Simulation summary

clean β-Si₃N₄(10-10) surface, surface N atom (bonded to 2 Si, and to Zn of the adsorbate; level with the adsorbate-free surface's top heavy atom; one of 2 alike) beside reacted ZnEt2 (split into C2H5Zn (on N) and C2H5 (on Si)), 0.76 nm⁻² coverage; r2SCAN+rVV10 (remark: other products may be lower); r(N-Si) 1.65 angstrom; N–Zn(ads) bond length 2.07 angstrom